Computed values

Task: estimate the r2SCAN+rVV10 result for the reaction O-Ti(OiPr)3* + O3 → O-Ti(OiPr)2(OCMe2-OOOH)* (oxidant's insertion; following O-H* + Ti(OiPr)4 → O-Ti(OiPr)3* + iPrOH; the grafted Ti is bonded to one O and one OH of the surface) on hydroxylated anatase TiO₂(001) with 4.7 terminal OH/nm² (1.28 nm² cell) (remark: not checked against measurements; one determinant describes ozone poorly).
Answer: energy barrier measured from the adsorbed state 0.18 eV, TS energy vs. separated reactants -0.27 eV, barrier for the reverse reaction 2.39 eV and energetic span of the reaction path (largest rise from any state to a later one) 0.18 eV

Q: What does ωB97M-V//r2SCAN+rVV10 give for the reaction O-H* + HfI4 → O-HfI3* + HI on hydroxylated m-ZrO₂(-111) with 4.5 bridging OH/nm² (1.33 nm² cell) (remark: r2SCAN+rVV10 missed its lab check on barriers; a lower path may exist; includes a rearrangement of the surface; other bonds change too)?
A: The reaction barrier from the adsorbed state is 1.28 eV.

Q: What does r2SCAN+rVV10 give for the ligand transfer F* + SiCl4 → Cl* + SiFCl3, which hands Cl to a top Zn atom (originally bonded to 4 F and 1 O) on fluorinated wurtzite ZnO(10-10), with 11.9 F per nm² (1.34 nm² cell) (remark: this method missed its lab check on barriers; the surface is metastable, as it has a lower form)?
A: The energy barrier from the adsorbed state is 0.56 eV, the E_TS relative to the separated reactants is 0.02 eV, the reverse barrier from the adsorbed products is 1.56 eV and the maximum energy climb along the path through desorption, from any state to a later one is 0.56 eV.

Q: What does rev-vdW-DF2//r2SCAN+rVV10 give for the reaction PH2(tBu) → C4H10P* + H* (by P-H scission, with the H going to the surface's O; PH2(tBu) = (tert-butyl)phosphine) on a-HfO₂ with an OH site density of 6.7 sites/nm² (1.19 nm² cell) (remark: r2SCAN+rVV10 missed its lab check on barriers; one patch of a glass that a learned potential made; other bonds change too)?
A: The reaction barrier from the adsorbed state is 1.08 eV and the apparent activation energy relative to the separated reactants is 0.20 eV.

Task: estimate the r2SCAN+rVV10 result for the reaction NH3(g) + C2H5* → NH2* + C2H6(g) (exchange with a surface group; the molecule's H atom bonds to the surface group's C atom, and the rest of the molecule stays on the surface) at a surface Ga atom on otherwise unpassivated GaN(11-20) surface (a neighbouring N bears H, 1.14 nm² cell) (remark: not checked against measurements).
Answer: energy barrier measured from the adsorbed state 1.79 eV, TS energy vs. separated reactants 0.33 eV and reverse barrier from the adsorbed products 1.23 eV

Q: What does HSE06-D3(BJ)//r2SCAN+rVV10 give for the etch step (*N)2(*NH)Sn(NH2) + HF(g) + H2O(g) → (*N)2(*NH)SnF + H2O(g) + NH3(g) (HF replacing NH2, with H2O as the proton's relay; Sn in place of the reacting Si atom) on (0001) face of beta-Si₃N₄ carrying 6.0 NH₂ and 6.0 NH groups per square nanometer (1.50 nm² cell) (remark: r2SCAN+rVV10 missed its lab check on barriers)?
A: The activation barrier (from an intermediate) is 0.39 eV, the E_TS (relative to separated reactants) is -0.96 eV, the activation energy E_a of the reverse reaction from an intermediate is 0.53 eV and the overall activation barrier including desorption (largest uphill energy difference from any state to a later one) is 0.93 eV.

Task: estimate the r2SCAN+rVV10 result for the reaction Si-H* + BuSH → Si-SBu* + H2 (BuSH = butanethiol) on Si(100)-(2×1) with H-Si-Si-H surface dimers (one H per dimer atom) (1.18 nm² cell) (remark: this method missed its lab check on barriers).
Answer: reaction barrier from the adsorbed state 1.63 eV and apparent activation energy relative to the separated reactants 1.27 eV

Task: estimate the RPBE//r2SCAN+rVV10 result for the etch step *AuCl2 + *Cl → AuCl3(g) (the Au is an adatom, and takes Cl from the terrace) on Au(111) with its terrace covered by 3.4 Cl per nm² (1.16 nm² cell) (remark: not checked against measurements; the saddle may be that of another motion).
Answer: activation barrier from the start of the path 0.75 eV, reverse barrier from the adsorbed products 0.10 eV and maximum energy climb along the path through desorption, from any state to a later one 1.66 eV

Task: estimate the HSE06-D3(BJ)//r2SCAN+rVV10 with a ωB97M-V cluster correction result for the etch step (*O)TiF3 + HF(g) + H2O(g) → *OH + H2O(g) + TiF4(g) (HF breaking the last Ti-O back bond, with H2O as the proton's relay; once the site has reacted with 2 HF; Ti in place of the reacting Si atom; the site also has a dative bond to *OH) on α-cristobalite SiO2(101) with 4.9 single silanols per nm² (1.63 nm² cell) (remark: r2SCAN+rVV10 missed its lab check on barriers; a higher saddle may lie on the way; the saddle covers only a later part of the step).
Answer: activation barrier (from an intermediate) 0.60 eV, E_TS (relative to separated reactants) -0.65 eV and overall activation barrier including desorption (largest uphill energy difference from any state to a later one) 1.81 eV

Q: What does RPBE//r2SCAN+rVV10 give for the reaction C4H4N* + H2 → pyrrole + H* at a full inhibitor layer of pyrrole (bound by pyrrole → C4H4N* + ½ H2; 4.6 per nm²) on clean molybdenum (110) surface (1.54 nm² cell) (remark: r2SCAN+rVV10 missed its lab check on layers' densities and losses; a higher saddle may lie on the way)?
A: The reaction barrier from the adsorbed state is 0.61 eV, the apparent activation energy relative to the separated reactants is 0.66 eV and the highest energy barrier from a minimum lying on the path itself is 1.21 eV.

Q: What does HSE06-D3(BJ)//r2SCAN+rVV10 give for the reaction Si2H6(g) → SiH3* + SiH3* (dissociative adsorption) at the two atoms of one dimer (bare Si and bare Si) on hydrogen-covered Si(001)-(2×1) surface, apart from the reaction site, with one carbon atom directly underneath that site (2.36 nm² cell) (remark: r2SCAN+rVV10 missed its lab check on barriers; a lower path may exist)?
A: The energy barrier measured from the adsorbed state is 0.57 eV, the TS energy vs. separated reactants is -0.13 eV, the barrier for the reverse reaction is 2.79 eV and the energetic span of the reaction path (largest rise from any state to a later one) is 0.57 eV.

Task: estimate the r2SCAN+rVV10 result for the etch step F2(g) → F (on a further Ge) + F (on the site's own Ge), with none of the surface's bonds parted (the first reaction of F2 near the Ge-Ge back bond of (*Ge)2GeF2; once the site has reacted with 1 HF) on Ge(100)-(2×1), with one H on each dimer atom (1.28 nm² cell) (remark: this method missed its lab check on barriers; another bond may react more easily; no saddle was found).
Answer: ΔE‡ relative to the initial state of the path 0.00 eV